- Cd2Th3C [Cmmm, orthorhombic], (130) surface plane: r2SCAN γ_surf 1.14 J m-2
- Tl2Li2GeTe4 [Fmm2, orthorhombic], (100) surface plane: r2SCAN γ_surf 0.14 J m-2
- Hf6CoBi2 [P-62m], (11-21) surface, no spin: r2SCAN γ_surf 1.55 J m-2
- SrCo2In9 [P6/mmm], (0001) surface, no spin: r2SCAN γ_surf 0.80 J m-2
- ScDyS3 [Pnma, orthorhombic], (121) surface plane: r2SCAN γ_surf 0.74 J m-2
- aluminum antimonide (AlSb) [F-43m, cubic], (110) surface plane: r2SCAN γ_surf 0.65 J m-2
- Nd4Cu2O7 [C2/m], (001) surface: r2SCAN+U γ_surf 0.95 J m-2
- BeHgS2 [I-42d, tetragonal], (001) surface plane: r2SCAN+rVV10 γ_surf 0.72 J m-2
- RuAsTe [P21/c, monoclinic], (010) surface plane: r2SCAN+rVV10 γ_surf 1.37 J m-2
- AlHg2AgTe4 [I-4, tetragonal], (001) surface plane: r2SCAN+rVV10 γ_surf 0.37 J m-2
- ordered ZnSe0.2S0.8 [I-4m2, tetragonal], (100) surface plane: r2SCAN+rVV10 γ_surf 0.65 J m-2
- Ti4InN3 [P63/mmc, hexagonal], (10-11) surface plane: r2SCAN γ_surf 1.88 J m-2